Computed values

Within PBEsol, ZrTaCo2(10-2) surface (P2_1/m) (spin-restricted) is found to have a surface formation energy of 2.26 J/m2.
tungsten dinitride (P6_3/mmc) was studied in r²SCAN, where its shear modulus equals 241 GPa and its Young's modulus equals 595 GPa.
spinel Cu2GeO4 (I41/amd) was studied in r2SCAN+U, where its E_form equals -1.27 eV/atom.
Within HSE06, chalcopyrite lithium gallium telluride (I-42d) is found to have an E_form of -0.76 eV/atom.
Within r2SCAN+rVV10, Pt2Ga2Te5 (C2/m) is found to have a volume of 27.1 Å³ per atom.
Na2Mn2GeTe5 (Pnma) was studied in r²SCAN, where its ρ equals 4.16 g/cm³ and its atomization energy per atom equals 2.95 eV/atom.
Within r²SCAN, Na2Ca4Ni3ScO12 (C2) is found to have a volume of 11.3 Å³ per atom.
Within r2SCAN+rVV10, Fe3Ni3Sb4 (Pm) is found to have a volume of 16.4 Å³ per atom.